Simulation summary

a-SiOCN containing 11 at.% H (Si₄₀O₄₀N₁₈C₁₀H₁₄ cell), one Cl2 molecule, lowest-energy interstitial site of one cell, centre 2.32 Å from the nearest pristine host atom, shortest contact with the host Cl···H 2.40 Å by r²SCAN on r²SCAN+rVV10 geometries (remark: not checked against measurements; the glass is a bond-switching model; for the intact gas, which may also react with the glass) → solution energy (relative to the free gas, negative if bound) 0.01 eV
amorphous phase of Si₃N₄, one Kr atom, lowest-energy interstitial site of one cell, centre 2.64 Å from the nearest pristine host atom, shortest contact with the host Kr···N 2.82 Å by PBE0-D3(BJ) on r²SCAN+rVV10 geometries (remark: not checked against measurements; a learned potential made the glass) → solution energy (relative to the free gas, negative if bound) 1.47 eV
RuAl (space group Pm3̄m), bound N–vacancy pair, with the vacancy on the Ru site,, N coordinated by 2 Al and 3 Ru, vacancy formation energy included, N referenced to N₂ gas and removed Ru to elemental Ru by RPBE on rescaled r²SCAN geometries (remark: not checked against measurements) → solution energy without ZPE correction 2.27 eV, impurity solution energy after r2SCAN zero-point correction 2.31 eV
NiSi (space group Pnma), interstitial Sn by PBEsol on r²SCAN geometries (remark: not checked against measurements; it pushes an atom of Ni off its site) → dissolution energy of Sn, referenced to bulk Sn 4.22 eV
amorphous hydrogenated carbon (a-C:H) containing 36 at.% hydrogen (C₉₆H₅₄ model), one He atom, lowest-energy interstitial site of one cell, centre 2.48 Å from the nearest pristine host atom, shortest contact with the host He···H 2.50 Å by r²SCAN on r²SCAN+rVV10 geometries (remark: not checked against measurements; the glass is a bond-switching model) → solution energy (relative to the free gas, negative if bound) 0.03 eV
TiAl₃ (space group I4/mmm), Zn dopant on a Ti site, chemical potentials bounded by the elemental phases or spontaneous vacancy formation, competing compounds not considered by optB86b-vdW on r²SCAN geometries (remark: not checked against measurements) → dissolution energy of Zn from bulk Zn (Ti-rich) 2.32 eV, dissolution energy of Zn from bulk Zn (Al-rich) 0.71 eV
W (space group Im-3m), B trapped at a vacancy, B next to 5 W, including the vacancy's formation, B taken from α-rhombohedral B by r²SCAN+rVV10 on rescaled r²SCAN geometries (remark: not checked against measurements) → solution energy without ZPE correction 2.95 eV
interstitial Zn in amorphous ZrO₂, charge 0 e, most stable site in each amorphous cell, cell-averaged by r²SCAN (remark: not checked against measurements; a learned potential made the glass; charge or spin leaves the guest in some cells) → E_sol (ref. bulk Zn) 1.50 eV, solution energy relative to a free zinc atom 0.02 eV
interstitial Ru in amorphous Ta₃N₅, defect charge +2, EF at mid-gap, mean over cells (lowest-energy site in each) by r²SCAN+rVV10 on r²SCAN geometries (remark: not checked against measurements; a learned potential made the glass; the glass settled further in some cells) → E_sol (ref. bulk Ru) -0.61 eV, solution energy relative to a free ruthenium atom -7.28 eV
Ta₂C (space group P3̄m1), interstitial Ru by optB86b-vdW on r²SCAN geometries (remark: not checked against measurements; a lower, disordered structure isn't counted) → dissolution energy of Ru, referenced to bulk Ru 6.30 eV
TiSi (space group Pnma), bound H–vacancy pair, with the vacancy on the Si site,, H coordination: 3 Ti, incl. E_f(V_Si) vs. elemental Si, H source: H₂ gas by r²SCAN (remark: not checked against measurements) → solution energy without ZPE correction 1.89 eV, heat of solution with zero-point correction 1.94 eV
Al₃Sc (space group Pm3̄m), interstitial I, most stable site, I takes a site of Al and pushes that atom out, I next to 10 Al and 4 Sc, host Al displaced off the lattice sites, I taken from HI with release of H2 by PBEsol on rescaled r²SCAN geometries (remark: not checked against measurements; the small cell strains the interstitial, raising its energy) → solution energy without ZPE correction 5.25 eV, impurity solution energy after r2SCAN zero-point correction 5.26 eV
Ti₂AlC (space group P6₃/mmc), bound B–vacancy pair, with the vacancy on the Al site,, vacancy creation plus B insertion beside 4 Al and 4 Ti, B₂H₆ dissociating to supply B and give off H₂, removed Al at the pure element's chemical potential by r²SCAN+rVV10 on rescaled r²SCAN geometries (remark: not checked against measurements) → solution energy without ZPE correction 2.42 eV, impurity solution energy after r2SCAN zero-point correction 2.02 eV
hydrogenated amorphous silicon carbonitride (SiCN:H) with 39% H (modelled as Si36N22C28H54), one H2O molecule, at one cell's lowest site, centred 1.84 Å from the nearest atom of the undisturbed glass, closest contact O to H 1.83 Å by PBE0-D3(BJ) on r²SCAN+rVV10 geometries (remark: not checked against measurements; the glass is a bond-switching model; for the intact gas, which may also react with the glass) → solution energy (relative to the free gas, negative if bound) -0.64 eV
a-SiO₂ after densification, one triplet O2 molecule, lowest-energy site in one cell, centered 2.79 Å from the nearest atom of the pristine glass, shortest O–O contact 2.75 Å by r²SCAN+rVV10 (remark: not checked against measurements; the glass is a bond-switching model; the search can miss sites where the gas takes an electron or reacts) → solution energy (relative to the free gas, negative if bound) -0.25 eV, vibrational zero-point contribution to the solution energy E_sol 0.03 eV
amorphous Si₄₄N₆₂H₂₆ (a model of SiN:H at 20 at.% H concentration), one Xe atom, lowest-energy interstitial site of one cell, centre 2.17 Å from the nearest pristine host atom, shortest contact with the host Xe···H 2.53 Å by r²SCAN on r²SCAN+rVV10 geometries (remark: not checked against measurements; the glass is a bond-switching model) → solution energy (relative to the free gas, negative if bound) 1.42 eV
amorphous SiOₓ (x = 1.5) containing one interstitial Mg atom, defect charge +1, EF at mid-gap, mean over cells (lowest-energy site in each) by HSE06 on r²SCAN geometries (remark: not checked against measurements; the glass is a bond-switching model; the glass settled further in some cells) → solution energy relative to a free magnesium atom -0.12 eV
HfN (space group Fm3̄m), interstitial Si by r²SCAN (remark: not checked against measurements; it pushes an atom of N off its site) → dissolution energy of Si, referenced to bulk Si 7.35 eV
VC (space group Fm3̄m), bound H–vacancy pair, with the vacancy on the V site,, H with 5 V in its coordination shell, host C pushed out of the lattice sites, energy to create the vacancy included, H supplied by H₂ gas, V removed to a pure V reservoir by r²SCAN+rVV10 on rescaled r²SCAN geometries (remark: not checked against measurements; run without spin, though r2SCAN would give the crystal moments) → solution energy without ZPE correction 4.26 eV, impurity solution energy after r2SCAN zero-point correction 4.27 eV
a-SiO₂ with one OH per six Si and one extra In atom, defect charge +3, EF at mid-gap, mean over cells (lowest-energy site in each) by r²SCAN (remark: not checked against measurements; the glass is a bond-switching model; the glass settled further in some cells) → E_sol (ref. bulk In) 5.83 eV, solution energy relative to a free indium atom 3.44 eV
an extra Zn atom in amorphous TaN, relaxed from the largest voids, mean over sites by RPBE on r²SCAN geometries (remark: not checked against measurements; a learned potential made the glass; the glass settled further at some sites) → E_sol (ref. bulk Zn) 1.46 eV
interstitial Cu in amorphous As₂Se₃, defect charge -1, EF at mid-gap, mean over cells (lowest-energy site in each) by r²SCAN (remark: not checked against measurements; a learned potential made the glass; the guest binds to a flaw of the glass in some cells) → E_sol (ref. bulk Cu) -0.20 eV, solution energy relative to a free copper atom -4.09 eV
an extra Ga atom in organosilicate glass (SiCOH) with CH2 as a quarter of its bridges, charge 0, mean over cells' lowest sites by r²SCAN+rVV10 on r²SCAN geometries (remark: not checked against measurements; the glass is a bond-switching model) → E_sol (ref. bulk Ga) 2.41 eV, solution energy relative to a free gallium atom -0.62 eV
amorphous phase of Si₂N₂O, one Ar atom, lowest-energy interstitial site of one cell, centre 2.67 Å from the nearest pristine host atom, shortest contact with the host Ar···O 2.79 Å by r²SCAN+rVV10 (remark: not checked against measurements; a learned potential made the glass) → solution energy (relative to the free gas, negative if bound) 0.11 eV, vibrational zero-point contribution to the solution energy E_sol 0.02 eV